Simulation summary

Within GGA-PBE, CoMg2 in P-3m1, #164 (with the lattice vectors of CoAl2) is found to have a mean distance to the closest neighbouring atom of 2.469 Å and a ⟨d⟩ from the Mg site to its 3 NNs of 2.469 Å.